Computed values

ordered Ca2MgSb1.5As0.5 (Cm) | PBEsol+D3 | calculated band gap 0.88 eV